Calculated properties

## c-elemental silicon, Zr_{i} center, charge +1, spin 3/2, about Td symmetry, nucleus: Si with 4 Si at 2.32 to 2.35 Å, 4.84 Å from the atom with the most spin, mean of 4 alike
PBEsol on HSE06 geometries results
remark: the isotropic part lacks core polarization
²⁹Si a_iso: -6.64 MHz
b(²⁹Si) (A∥ = a + 2b): -0.46 MHz